Q: What does r²SCAN give for tetragonal Pb2B2SiO7 [P-421m, No. 113] (constrained to the Ca2B2SiO7 lattice)?
A: The computed bandgap is 3.78 eV.

Task: estimate the SOGGA result for AgIrRh4Ni2Al8 [Imm2].
Answer: ΔHf -0.78 eV per atom

Q: What does SevenNet-l3i5 (machine-learned potential) give for orthorhombic CeSi [Pnma, No. 62] (+0.8% [010] uniaxial strain)?
A: The E_strain is 0.272 meV atom⁻¹ and the axial stress under uniaxial loading (tensile positive) is 0.467 GPa.

Q: What does SG4 give for tetragonal Ti4VIn3 [I4/mmm, No. 139] (+3% [100] uniaxial strain)?
A: The density of electronic states g(E) within roughly 0.2 eV on either side of the Fermi level is 0.640 states/eV per atom, the E_strain is 4.887 meV atom⁻¹ and the axial stress under uniaxial loading (tensile positive) is 3.144 GPa.